r²SCAN+rVV10 gives F-covered ZrN(100) at a coverage of 19.1 F atoms/nm², starting from the clean surface (0.84 nm² cell) (remark: a rebuilt layer, which a real surface needn't reach; from a provisional projection; the slab may be too thin) an ICOHP before modification, averaged over the intact back bonds between N and lifted surface Zr bound to 6 added F of -3.57 eV and an average ICOHP of the intact Zr–N back bonds after modification for a lifted surface Zr atom bonded to 6 added F of -3.65 eV.